First-principles data

Compound, Case, Functional, Remark, Areal density of O(film)–Pt(electrode) contacts [per nm²], Shortest distance from a film oxygen atom to an electrode platinum atom [Å], Mean contact distance between the film's oxygen and the electrode's platinum atoms [Å], Areal density of Hf(film)–Pt(electrode) contacts [per nm²], Shortest distance from a film hafnium atom to an electrode platinum atom [Å], Mean contact distance between the film's hafnium and the electrode's platinum atoms [Å]
ferroelectric orthorhombic (Pca2_1) Hf₀.₅Zr₀.₅O₂(111) sandwiched between short-circuited Pt(111) electrodes, "6 cation planes thick, ordered alloy, fcc Pt strained to fit the film, abrupt single-domain model, polarization counted from cubic fluorite, with 1/2 O added and 1/2 H added for each outermost cation at its top interface, polarized toward the top interface, at the interface that the polarization points away from", r2SCAN+rVV10, not checked against measurements; an electrode reconstructed, 6.6, 2.01, 2.11, 13.3, 3.05, 3.46